Q: What does PET-OMAD-S (machine-learned potential) give for C1 Hf1 N2 Ti2 [P3m1, #156] ((11-20) plane strained biaxially by -4.5%)?
A: The E_strain is 75.17 meV atom⁻¹ and the ⟨σ_∥⟩ (tension positive) is -28.42 GPa.

Task: estimate the MACE-MPA-0 (machine-learned potential) result for tetragonal LaNbO₄ ((001) plane strained biaxially by -3%).
Answer: E_strain 18.72 meV atom⁻¹ and ⟨σ_∥⟩ (tension positive) -7.077 GPa

Q: What does MACE-MPA-0 (machine-learned potential) give for hexagonal InN ((0001) plane strained biaxially by +3%)?
A: The E_strain is 19.03 meV atom⁻¹ and the ⟨σ_∥⟩ (tension positive) is 6.028 GPa.

Task: estimate the vdW-DF-C09 result for CaCdZnS3 [P3m1] (-2% biaxial strain in the (0001) plane).
Answer: E_strain 5.103 meV atom⁻¹ and ⟨σ_∥⟩ (tension positive) -1.718 GPa

Task: estimate the SevenNet-0 (machine-learned potential) result for Ge8 Si3 Sn3 [Cm, #8] (uniaxial [001] strain of +2.25%).
Answer: E_strain 1.646 meV atom⁻¹ and uniaxial stress (tension positive) 0.949 GPa

Task: estimate the PET-MAD-S 1.6 (machine-learned potential) result for monoclinic HfO₂ (uniaxial [001] strain of -1%).
Answer: E_strain 0.837 meV atom⁻¹ and uniaxial stress (tension positive) -2.199 GPa

Q: What does rigid-ion Morse (force field) give for spinel ZnCr₂O₄ ((001) plane strained biaxially by -2.4%) (remark: not the ground state)?
A: The E_strain is 9.923 meV atom⁻¹ and the ⟨σ_∥⟩ (tension positive) is -6.527 GPa.

Q: What does MEAM (force field) give for Cu3 Ni1 [Pmmm, #47] ((001) plane strained biaxially by -2.4%)?
A: The E_strain is 11.90 meV atom⁻¹ and the ⟨σ_∥⟩ (tension positive) is -6.952 GPa.